Calculated properties

Q: What does r2SCAN+rVV10 give for DyCr4Al8 (I4/mmm, #139)?
A: The A({001})/A_total from the Wulff construction is 1.8 %.

Task: estimate the r2SCAN result for ZrPt8 (I4/mmm).
Answer: A({001})/A_total from the Wulff construction 2.6 %